orthorhombic tridymite (silica) (C222₁), (110) facet, 8.7-Å-thick slab by LDA => electron affinity 3.33 eV [expt.: SiO2 (phase not stated): electron affinity = 0.9 eV]
AuSn4, (001) film, about 10 Å thick, with Ga for the outermost Sn by PBE => calculated band gap 0.00 eV
(100)-oriented Bi₂MnCa surface (P4/nmm), 4.6-Å-thick slab by PBE (remark: not the ground state) => work function 3.89 eV
gallium selenide, neutral Se vacancy in a sheet, supercell of 36 atoms, under selenium-rich conditions by SevenNet-l3i5 (machine-learned potential) => defect formation energy 2.07 eV
Sn₂AsBr (Pmn2₁) by rev-vdW-DF2 => hole mass (harmonic mean over directions) 0.324 m_e
ZnMgO₂ (R3m) by SevenNet-0 (machine-learned potential) => energy of formation -2.06 eV per atom
BiCoZr (F-43m), neutral Bi antisite on the Zr site, 48-atom host supercell by PBE (remark: doubtful) => net spin moment of the cell 0.966 μB
GaIn₂Te₃ (Immm) by r²SCAN => lattice constant a 4.308 Å, lattice constant b 6.203 Å, lattice constant c 12.91 Å
CsCl-type CoBe by PBEsol => net moment 0.17 μB per atom
Zn₂MgS₃ (P3m1), Zn-site Sn (site 1 of 2), in-plane biaxial strain of +1%, (0001) orientation (pseudocubic {111}), 1-in-8 substitution by LDA => lattice constant a 3.838 Å, lattice constant c 9.603 Å, mean distance from the doped site to its 4 nearest neighbours 2.697 Å, change in volume per atom 3.205 %
(010)-oriented VScB₂ surface (P2₁/m), 6.1-Å-thick slab by PBEsol => mean distance to the nearest neighbour 1.992 Å, distance between the film's outermost nuclei 5.157 Å, shortest distance between two atoms 1.696 Å
Al₂RuB₆ (R-3m), neutral B antisite on the Al site, 36-atom host supercell by PBE => mean outward shift of the defect site's first shell of neighbours -0.047 Å, largest shift of a host atom 0.554 Å
CoCuAl (F-43m), (110) surface, 5.8 Å film by r²SCAN (remark: doubtful: it includes the strain energy of another functional's geometry) => surface energy 1.19 J/m²
InAlGaP₂As (Cm) by PBE+D3(BJ) => mean electron mass 0.10 electron masses
MnCdCl₄ (P2/m), 2D sheet, layer count 2 by LDA => largest spin moment on one atom 4.301 μB
TaVO₄ (Cmmm) by PBEsol => energy of formation -2.66 eV per atom
(010)-oriented C54 titanium disilicide surface (Fddd), 8.2-Å-thick slab by PBEsol => density of states within about 0.2 eV of the Fermi level 0.531 states/eV per atom
GaAlPSb, (11-20) film, about 8 Å thick (on the ordered crystal's own axes), with N for the outermost Sb by PBE+D3(BJ) => electron affinity 3.95 eV
platinum disulfide, 2D sheet by r²SCAN => calculated band gap 2.06 eV
(11-20)-oriented In₃P₂Sb surface (P3m1), 6.5-Å-thick slab by revPBE => ionization potential 4.82 eV
(11-20)-oriented NiAs-type chromium antimonide surface (P6₃/mmc), 8.0-Å-thick slab by PBE => mean distance to the nearest neighbour 2.698 Å, distance between the film's outermost nuclei 6.292 Å, shortest distance between two atoms 2.681 Å
ZrHfSe₂Te₂ (Cm), 2D sheet, 1L by rev-vdW-DF2 => density of states within about 0.2 eV of the Fermi level 0.180 states/eV per atom
ZrSn3S8 (P2/m), sheet, 2 layers by PET-OMat-S+D3(BJ) (machine-learned potential) => cleavage energy 0.34 J/m²
HgCd₃Pb₂Se₂Te₄ (Cm) by LAK => hole mass (harmonic mean over directions) 0.565 m_e
graphite (C) (P63/mmc) by rev-vdW-DF2 => calculated band gap 0.00 eV [expt.: band gap = 0.0 eV (graphite, 0 K)]
NiMo, (110) slab, approximately 11 Å thick, {100} in cubic notation, with silver replacing the outermost nickel by PBEsol => mean distance to the nearest neighbour 2.545 Å, height between the outermost atoms 10.40 Å, distance from a replaced site to the nearest atom of the rest of the film 2.715 Å
Ti2HfCN2 (I4/mmm), Pb substituting for Ti, 1 in 10 by r²SCAN => density of states within about 0.4 eV of the Fermi level 0.349 states/eV per atom
AgAsS2 (R-3), neutral Ag interstitial, 24-atom cell, from the pure elements by PBEsol => defect formation energy 0.94 eV
rock-salt PbSe (Fm-3m), (001) surface, 9.2 Å film by LDA (remark: doubtful: it includes the strain energy of another functional's geometry) => surface energy 0.38 J/m²
(100)-oriented titanium monosilicide surface (Cmmm), 5.4-Å-thick slab by PBEsol => work function 3.98 eV
(010)-oriented NiCoHfSi₂ surface (C2/m), 5.5-Å-thick slab by r²SCAN => work function 4.67 eV
IrRu (C2/m) by PBEsol => energy of formation -0.02 eV per atom